Crystal, Symmetry, System, Theory, Remark, Result
ScMn4Al8, I4/mmm, "+1.5% uniaxial strain along [100], other dimensions held", GGA-PBE, -, electronic density of states near the Fermi level (within about 0.4 eV) 0.679 states/eV per atom
C3NbTaV, "C2/m, no. 12", "C2/m configuration, 56% heteroatomic pairs", r2SCAN+rVV10, -, electronic density of states near the Fermi level (within about 0.4 eV) 0.419 states/eV per atom
AlMg14Sb, "P-6m2, no. 187", -, DFT-LDA, -, electronic density of states near the Fermi level (within about 0.4 eV) 0.412 states/eV per atom
TaWS2Se2, P3m1, -, DFT-LDA, "doubtful: the average over energy may be far from the value at the Fermi level itself, and can even change the other way", electronic density of states near the Fermi level (within about 0.4 eV) 0.355 states/eV per atom
Ge3Si5Sn4, "Cm, no. 8", +1% equibiaxial strain in (010), revPBE, -, electronic density of states near the Fermi level (within about 0.4 eV) 0.065 states/eV per atom; strain energy per atom 2.012 meV per atom; mean biaxial stress (tension positive) 1.055 GPa
Cu2TaZr, "P4mm, no. 99", +3% equibiaxial strain in (001), GGA-PBEsol, -, electronic density of states near the Fermi level (within about 0.4 eV) 0.963 states/eV per atom; strain energy per atom 5.581 meV per atom; mean biaxial stress (tension positive) 2.043 GPa
Y2CuGa8, P4/mmm, +0.5% uniaxial strain along [100], DFT-LDA, -, electronic density of states near the Fermi level (within about 0.4 eV) 0.371 states/eV per atom
ordered NbWAs1.5P2.5, "Cm, no. 8", "+2% strain along [010], no Poisson relaxation", r²SCAN, "doubtful: the average over energy may be far from the value at the Fermi level itself, and can even change the other way", electronic density of states near the Fermi level (within about 0.4 eV) 0.296 states/eV per atom
Mo3S8V, "Imm2, no. 44", uniaxially strained by +1% along [001], PBE+D3(BJ), -, "electronic density of states near the Fermi level (within about 0.4 eV) 0.242 states/eV per atom; strain energy per atom 1.046 meV per atom; σ (uniaxial, tension positive) 2.042 GPa"
SnSi2, Cm, on the lattice of GeSi2, GGA-PBE, doubtful, electronic density of states near the Fermi level (within about 0.4 eV) 0.079 states/eV per atom
Ta3NbO8, P2/m, -, r²SCAN, -, electronic density of states near the Fermi level (within about 0.4 eV) 0.388 states/eV per atom
Fe2Sn, "Cmmm, no. 65", -, revPBE, -, electronic density of states near the Fermi level (within about 0.4 eV) 0.998 states/eV per atom; largest on-site spin moment 1.775 μB
Mg2Pt2TlHgSi2, P3m1, -, GGA-PBE, -, electronic density of states near the Fermi level (within about 0.4 eV) 0.342 states/eV per atom
TiV4Si3, I4/mcm, +3% biaxial strain in the (001) plane, GGA-PBEsol, "doubtful: the average over energy may be far from the value at the Fermi level itself, and can even change the other way", electronic density of states near the Fermi level (within about 0.4 eV) 0.852 states/eV per atom
HfS8WZr2, "C2/m, no. 12", -, revPBE, -, electronic density of states near the Fermi level (within about 0.4 eV) 0.371 states/eV per atom
Ag2Cd3Cu7, "P-4m2, no. 115", -, GGA-PBEsol, doubtful, electronic density of states near the Fermi level (within about 0.4 eV) 0.309 states/eV per atom